Calculated properties

DFT (r2SCAN) gives the H_i–O_As center in zincblende aluminium arsenide (charge +2, atom: As with 4 Al at 2.40 to 2.53 Å, 2.9 Å from the defect) a net Bader charge on As in the ground state of -1.99 e and a shift in the QTAIM atomic charge of As from its value in the defect-free crystal of 0.00 e.

r2SCAN on r2SCAN+rVV10 geometries gives a surface As atom (bonded to 3 Ga, and to Ta of the adsorbate; 0.2 Å below the adsorbate-free surface's top heavy atom) beside intact adsorbed TaCl5 on bare GaAs(110) (coverage 0.74 per nm²) an As Bader charge (ground state) of -0.76 e and a Bader charge of As with the core hole (hole charge included) of -0.80 e.